Formula & Space group & Case & Functional & Remark & Result \\
\hline
the reaction BH3* → BH2* + H* on Pt(111) & - & - & harmonic transition-state theory on optB88-vdW//rev-vdW-DF2 & the same calculation in rev-vdW-DF2 missed its lab check on barriers; the saddle is mainly another motion than the bond's breaking; further bonds break past the saddle & decadic logarithm of the forward rate coefficient in s⁻¹ at 200 °C 13.0; decadic logarithm of the forward rate coefficient in s⁻¹ at 300 °C 13.1; decadic logarithm of the forward rate coefficient in s⁻¹ at 400 °C 13.1; log10 of the reverse rate constant in s⁻¹ at 300 °C, per site at unit coverages 11.1; reactive sticking coefficient at 300 °C (log10) 0.0 \\
bare cubic TaN(100), distorted & - & N atom (bonded to 2 C and W, and to Ta of the surface; one of 2 alike) of intact adsorbed W(NtBu)2(NMe2)2, coverage 0.65 per nm² & RPBE ΔSCF on r2SCAN+rVV10 geometries & not checked against measurements; the thin slab distorts; the surface is metastable, as it has a lower form; the slab is probably too thin, so it may be 0.4 eV off; at best metastable, as a reacted form is lower; a bond of the surface opens & core-level N 1s binding-energy shift (relative to N bonded to 2 C and W in gaseous W(NtBu)2(NMe2)2, after adding the adsorbate-free surface's work function) -1.05 eV \\
(NH$_{2}$ + H)/AlN(10-10) at full coverage (one NH$_{2}$ atop each surface Al, one H atop each surface N) & - & band of the Hf-N stretch of N bonded to two C and Hf (mixed with the rock of CH3 bonded to N; 2 modes per cell) at the reacting site after the step N-H* + Hf(NMe2)4 → N-Hf(NMe2)3* + HNMe2, cell covering 0.9 square nanometres & rev-vdW-DF2 & the product may have lower forms & average length of the bonds undergoing the stretching vibration 2.065 Å \\
homogeneous gas reaction of Pt(CH$_{3}$)$_{2}$(CO) with N$_{2}$O yielding PtO(CH$_{3}$)$_{2}$(CO) and N$_{2}$ by transfer of an oxygen atom & - & - & transition-state theory with Eckart tunneling on PBE0-D3(BJ)//ωB97X-D3(BJ) & the same calculation in ωB97M-V missed its lab check on rates; a lower saddle may exist; a far lower saddle may exist & log10 of the high-pressure-limit rate constant (cm³ molecule⁻¹ s⁻¹) at 100 °C -34.7; log10 of the high-pressure-limit rate constant (cm³ molecule⁻¹ s⁻¹) at 200 °C -30.1; log10 of the high-pressure-limit rate constant (cm³ molecule⁻¹ s⁻¹) at 300 °C -27.0; log10 of the high-pressure-limit rate constant (cm³ molecule⁻¹ s⁻¹) at 400 °C -24.9 \\
amorphous In-Ga-Zn oxide (In:Ga:Zn = 1:3:6) & - & O atom (bonded to 1 Ga and 3 Zn; 2.59 Å from the defect) at interstitial H (charge -1; as H on metal; nearest metals In at 1.8 Å, Zn at 1.9 Å, Zn at 2.5 Å, Zn at 3.0 Å and Zn at 3.0 Å) & r²SCAN & not checked against measurements; a learned potential made the glass; usually not the lowest form at this charge; without the cell's charged background, about 0.2 eV higher per unit of positive charge; with the core hole its sign may differ & initial-state contribution to the O 1s binding energy shift from the average over O atoms in the defect-free film 0.09 eV; initial-state ΔBE(O 1s) vs. the same atom without the defect 0.09 eV \\
zincite (ZnO) & - & Li at an interstitial site paired with Zn-site Ag (Li$_\text{i}$–Ag$_\text{Zn}$), charge +1, spin 1/2, about Cs symmetry, nucleus: O with 3 Zn at 1.95 to 1.99 Å and 1 Ag at 2.03 Å, 2.03 Å from the atom with the most spin & HSE06 & - & ¹⁷O Fermi contact term -23.4 MHz; ¹⁷O anisotropic HFCC A$_{aniso}$ (A∥ = A$_{iso}$ + 2A_aniso) -30.3 MHz; e²qQ/h for ¹⁷O -2.88 MHz; η$_{EFG}$ 0.26; Voronoi atomic spin population ρ 0.180 electrons; s-orbital spin population in the atom's PAW sphere 0.004 electrons \\
shorted FeCAP made of (001)-oriented Pca21 Hf$_{0.5}$Zr$_{0.5}$O$_{2}$ and Pd(111) electrodes & - & thickness = 8 cation planes, ordered alloy configuration, misfit strain applied to the fcc Pd electrodes, abrupt interfaces and a single domain assumed, polarization w.r.t. nonpolar cubic fluorite & self-consistent HSE06 on r2SCAN+rVV10 geometries & not checked against measurements; the electrode is strained by up to 5.4%; a hybrid is unreliable in the metal & out-of-plane electric field E$_{z}$ inside the film (negative if antiparallel to P) 3.9 MV/cm \\
ordered Hf$_{0.5}$Zr$_{0.5}$O$_{2}$ & Pc, no. 7 & Hf-site Fe (Fe$_\text{Hf}$), net magnetization 5 μB (q = -1), 4 μB (q = -2) & DD-r2SCAN & the host also self-traps holes; such values missed their lab check & full width at half maximum of the emission band at 0 K for hole capture at charge -2 0.55 eV \\
TiSi & Pnma, no. 62 & solute Cu atoms, chemical-potential range limited by precipitation of the pure elements or by vacancies forming spontaneously, without other compounds as competing phases & optB86b-vdW on r2SCAN geometries & not checked against measurements & activation energy for interstitial diffusion at equilibrium under Ti-rich conditions, referenced to the most stable site 4.88 eV; activation energy for interstitial diffusion at equilibrium under Si-rich conditions, referenced to the most stable site 3.33 eV \\
GeH$_{4}$ adsorbed at a hydroxylated β-Ga$_{2}$O$_{3}$(010) surface with 5.8 singly coordinated and 5.8 bridging OH per nm² & - & molecular adsorption, coverage 0.73 nm⁻² & ωB97M-V//r2SCAN+rVV10 & not checked against measurements & E$_{ads}$ (negative for stable adsorption) -0.37 eV \\
adsorbate-free TiN(100) & - & one impact of a neutral 25 eV Ar atom, normal incidence, impact line 0.63 Å from a top N atom and 1.49 Å from a Ti atom 0.2 Å below the top, slab at 0 K, at peak force on the projectile & PBEsol on r2SCAN geometries & not checked against measurements; one trajectory, not a mean & potential energy referenced to the undisturbed surface and a distant projectile 13.81 eV \\
the gas-phase protolysis AlF3 + HBr → AlBrF2 + HF & - & - & transition-state theory with Eckart tunneling on PW6B95-D3(BJ)//ωB97X-D3(BJ) & the same calculation in ωB97M-V missed its lab check on rates; overstated, as the saddle lies below the reactants & log10 of the high-pressure-limit rate constant (cm³ molecule⁻¹ s⁻¹) at 100 °C -12.4; log10 of the high-pressure-limit rate constant (cm³ molecule⁻¹ s⁻¹) at 200 °C -11.6; log10 of the high-pressure-limit rate constant (cm³ molecule⁻¹ s⁻¹) at 300 °C -11.4; log10 of the high-pressure-limit rate constant (cm³ molecule⁻¹ s⁻¹) at 400 °C -11.4 \\
reaction HI* → H* + I* on Rh(111) precovered with 1.9 (EtCp) per nm² & - & 1.57 nm² of surface per periodic cell & harmonic transition-state theory on RPBE//rev-vdW-DF2 & the saddle is mainly another motion than the bond's breaking & log10 of the reverse rate constant in s⁻¹ at 300 °C, per site at unit coverages -4.6 \\
HfO$_{2}$ & Pca2$_{1}$, no. 29 & vacant O site paired with Hf-site La (Va$_\text{O}$–La$_\text{Hf}$), charge 0, spin 1/2, on the O site with 3 Hf at a mean 2.10 Å, about C1 symmetry, nucleus: Hf with 6 O at 2.04 to 2.20 Å, with the most spin & PBEsol on HSE06 geometries & hardly checked against measurements for such a metal; the electron may be partly the host's own; the orbital term is left out, and may be large; the isotropic part lacks core polarization & ¹⁷⁷Hf Fermi contact hyperfine interaction 166 MHz; dipolar ¹⁷⁷Hf hyperfine coupling constant T (A∥ = a$_{iso}$ + 2T) 11.9 MHz \\
amorphous mixed oxide of indium, gallium and zinc in the atomic proportions 1:2:1 & - & In atom (neighbours O at 2.04, 2.05, 2.24, 2.28 and 2.56 Å; H at 1.97 Å; nearest metal Zn at 3.03 Å; 1.97 Å from the defect) at an O vacancy holding one H (charge 0; as H on metal; the missing O was bonded to 1 In, 2 Ga and 1 Zn; nearest metals Ga at 1.8 Å, In at 1.9 Å, Zn at 2.6 Å, Ga at 2.6 Å and In at 3.6 Å) & r²SCAN & a learned potential made the glass; this form is never the stable one in HSE06 & s-orbital spin population in the atom's PAW sphere 0.003 electrons; p-electron spin moment of the atom within its PAW sphere 0.009 electrons; d spin density integrated over the atom's PAW sphere 0.004 electrons \\
α-Al$_{2}$O$_{3}$(0001) covered by 15.3 bridging OH groups per nm² & - & one impact of a neutral 50 eV Ar atom, normal-incidence trajectory, lateral offset 1.44 Å from H (0.8 Å above top) and 0.95 Å from O (at top), T = 0 K, evaluated when the force on the projectile is greatest & r2SCAN molecular dynamics & the total energy wasn't well conserved; one trajectory, not a mean & kinetic energy of the projectile 32.80 eV \\
hydroxylated rutile SnO$_{2}$(110) with 4.7 terminal OH and 4.7 bridging OH per nm² & - & reaction O-H* + AlMe3 → O-AlMe2* + CH4 (first ligand exchange), cell cross-section 1.29 nm² parallel to the surface & RPBE//r2SCAN+rVV10 & not checked against measurements; other bonds change too; sensitive to the slab's thickness & adsorption energy before reaction (negative if bound) 0.03 eV; reaction energy from separated reactants to separated products -2.03 eV; energy change from separated reactants to products still adsorbed on the surface -1.92 eV; desorption energy E$_{des}$ (gaseous product) -0.10 eV \\
AlAs & F-43m, no. 216 & As recoil, 144-atom simulation box at 0 K, individual trajectory at recoil energy 17.2 eV, 4 bonded Al neighbours, impulse along [0.75 0.4 1] at 54° to the direction towards one of them, As atom 3.8 Å forward along the recoil axis and 1.4 Å off it & r²SCAN & not checked against measurements & trajectory maximum of E$_{pot}$ − E$_{pot}$(perfect crystal) 14.28 eV \\
amorphous hydrogenated silicon carbonitride (a-SiCN:H) containing 21 at.% hydrogen (Si$_{46}$N$_{32}$C$_{26}$H$_{28}$ model) & - & reaction Si-H + H2 → Si-H + H2 of one molecule with one Si-H bond, at a 1.49 Å scissile bond chosen as representative, where the attacked silicon has 1 H, 1 N and 2 C ligands and the leaving hydrogen binds 1 Si & r2SCAN+rVV10 & this method missed its lab check on reaction energies; the glass is a bond-switching model; this glass's gap and easiest reactions may be those of defects; an exchange, so it measures only a rearrangement of the glass & reaction energy E$_{rxn}$ (w.r.t. the isolated molecule and bare glass, by-product outgassed, negative if downhill) 0.00 eV \\
W & Im-3m, no. 229 & randomly distributed substitutional Ru on W sites, 12.0 for every 100 atomic sites of the perfect crystal & PBEsol & - & shortest Ru–Ru distance 2.75 Å; closest Ru···W contact 2.56 Å; shortest W–W distance 2.62 Å \\
rhombohedral perovskite LaAlO$_{3}$ & - & O-site N paired with O-site N (N$_\text{O}$–N$_\text{O}$), charge +2, C1 symmetry, local vibrational mode: the only one, mainly a stretch of N-N & HSE06 at r2SCAN's lattice & its lab check passed, but had no case like this & harm. freq. 1510 1/cm \\
heterostructure of SiO$_{2}$ on 4H-SiC with (1-100) substrate orientation & - & C atom (bonded to 1 O at 1.44 Å and 3 Si at 1.90 to 1.93 Å; 2.5 Å from the defect's centre; 0.1 Å into the 4H-SiC from the interface) at interstitial H (charge +1; 2.1 Å into the 4H-SiC from the interface) in a stack & PBEsol ΔSCF on HSE06 geometries & atoms' shifts narrowly missed their lab check; one small model of the interface & defect-induced shift in the C 1s binding energy of the same atom 0.99 eV; C 1s chemical shift due to initial-state effects, relative to the same atom in the defect-free system 1.07 eV; final-state term of ΔE$_{B}$(C 1s) relative to the same atom in the defect-free model -0.08 eV \\
metal-insulator-metal stack (amorphous SiO$_{2}$, TiN(001) electrodes, O excess of 1.7 atoms/nm²) & - & O atom (bonded to 1 Si at 1.61 Å and 1 Ti at 1.96 Å with an angle of 130°; 2.4 Å from the defect's centre; 2.0 Å into the amorphous SiO2 from the electrode's outer plane) at an O vacancy (2.0 Å into the amorphous SiO2 from the electrode's outer plane) in a stack & r2SCAN ΔSCF & atoms' shifts narrowly missed their lab check; one small model of the interface; the shift's zero is unsure by a few tenths of an eV & O 1s core-level shift relative to the mean binding energy 3 to 5.5 Å from the metal in defect-free amorphous SiO$_{2}$ -2.19 eV \\
polar orthorhombic (Pca21) HfO2 with Gd on 12.5% of the cation sites and F on 6.25% of the anion sites & - & stress-free, one quasi-random Hf28Gd4O60F4 cell & LDA & not checked against measurements & VRH bulk modulus 228 GPa; Hill shear modulus, G$_{H}$ 106 GPa \\
Ta at the metal/ceramic-type coincidence boundary joining Rh(111) to the Si-terminated (111) face of 3C-SiC & - & substitutional at the Rh site under greatest compression, 0.75 nm² per solute, 4:3 supercell matching, rotation 30°, in-plane strain in SiC of 0.7% and 0.7% & r²SCAN & not checked against measurements; an idealized interface, with no sites tried inside the SiC & segregation energy ΔE$_{seg}$ from a bulk Rh substitutional site (negative if bound) -0.05 eV \\
bare Ni(111) substrate & - & ordered monolayer of the phosphonic acid C12H27O3P (R-PO(OH)2 → RPO3* + H2, R = dodecyl), areal density 4.81 nm⁻², 1-molecule supercell & rev-vdW-DF2 & not checked against measurements & monolayer formation energy per molecule from the uncoated substrate and the vapor (negative values favorable) -1.63 eV; area-normalised energy of reaction between the uncoated substrate and the vapour (negative when exothermic) -7.8 eV/nm²; Φ$_{bare}$ 5.38 eV \\
hydroxylated SrO-terminated (001) surface of tetragonal SrTiO$_{3}$ with 3.3 Sr–Sr bridging OH/nm² and 3.3 lattice OH/nm² & - & etch step *Ti + *OH + HF(g) → *Ti-F + H2O(g) (HF turning OH into H2O, with its F going to Ti), simulation cell with a 1.21 nm² cross-section parallel to the surface & ωB97M-V//r2SCAN+rVV10 & not checked against measurements; the surface is metastable, as it has a lower form & reaction energy from the separated reactants to the separated products -0.31 eV \\
solid V(C11H16N)2 (C11H16N has SMILES CN1CCC(c2ccc[cH-]2)CC1) & - & P-1 molecular crystal with 2 formula units in the primitive unit cell & r2SCAN-D4//rev-vdW-DF2 & the same calculation in rev-vdW-DF2 missed its lab check on differences between like compounds & static sublimation energy without vibrational contributions 138.9 kJ mol⁻¹; heat of sublimation at 298 K (approximated as static energy − 2RT) 133.9 kJ mol⁻¹; D4 dispersion contribution to the static sublimation energy 90.4 kJ mol⁻¹ \\
gas-phase reaction CuCl → Cu + Cl & - & - & CCSD(T)//PBE0-D3(BJ) & the program warned about an electronic state & bond dissociation enthalpy, ΔH_298 363.9 kJ mol⁻¹ \\
hydroxylated bixbyite Y$_{2}$O$_{3}$(111) surface with a bridging OH density of 3.1 nm⁻² & - & reaction O-H* + TiCl4 → O-TiCl3* + HCl (first ligand exchange), cell cross-section 1.94 nm² parallel to the surface & transition-state theory on HSE06-D3(BJ)//r2SCAN+rVV10 & r2SCAN+rVV10 missed its lab check on barriers; a lower path may exist; the products lie above the transition state & common logarithm of the rate constant in s⁻¹ for the adsorbed reactant to cross the barrier at 100 °C 3.2; common logarithm of the rate constant in s⁻¹ for the adsorbed reactant to cross the barrier at 200 °C 5.2; common logarithm of the rate constant in s⁻¹ for the adsorbed reactant to cross the barrier at 300 °C 6.5; common logarithm of the rate constant in s⁻¹ for the adsorbed reactant to cross the barrier at 400 °C 7.4 \\
the reaction MoI4* → MoI3* + I* on Si-terminated Mo3Si(110) precovered with 7.4 Cl per nm² & - & 1.35 nm² cell & harmonic transition-state theory on optB88-vdW//rev-vdW-DF2 & the same calculation in rev-vdW-DF2 missed its lab check on clean surfaces' barriers; the layer rearranges into a higher form than its reference, and a lower one may exist; may be too fast, as any rise to the separated fragments isn't counted & decadic logarithm of the forward rate coefficient in s⁻¹ at 200 °C 9.2; decadic logarithm of the forward rate coefficient in s⁻¹ at 300 °C 9.8; decadic logarithm of the forward rate coefficient in s⁻¹ at 400 °C 10.2 \\
amorphous mixed oxide of indium, gallium and zinc in the atomic proportions 3:1:2 & - & In atom (with a share of the trapped electrons; neighbours O at 2.10, 2.14, 2.21 and 2.22 Å; nearest metal Zn at 3.10 Å; 1.92 Å from the defect) at an O vacancy (charge 0; the missing O was bonded to 3 In; nearest metals In at 1.9 Å, In at 1.9 Å, In at 2.3 Å, Zn at 3.5 Å and Zn at 3.5 Å) & r2SCAN ΔSCF & not checked against measurements; a learned potential made the glass & In 3d binding energy relative to the average for indium in the defect-free film -0.33 eV \\